Calculated properties

When a free-standing (001) slab of monoclinic (P21/c) Hf$_{0.5}$Zr$_{0.5}$O$_2$ with 6 cation layers (Hf and Zr in alternate planes, 2×1 cell, bare, doped with 2 N for O and 1 O vacancy per 53 Å² cell, dopants in the middle layers) is calculated with r²SCAN+rVV10 (remark: not checked against measurements; the doped film is only metastable), the average number of cations coordinated to N is 4, the average bond length around nitrogen is 2.160 Å, the mean N Bader charge is -1.71 e, the shortest distance from O vacancy to N is 2.26 Å, the minimum N–N separation is 3.83 Å and the avg. bond-vector change (far from dopants) is 0.04 Å.